Simulation summary

formula  symmetry  theory  cell volume per atom [Å³/atom]
Ti2NbMo  Fm-3m  r2SCAN meta-GGA  16.4
Ba3CaGeN4  P2_1/c  r2SCAN meta-GGA  19.9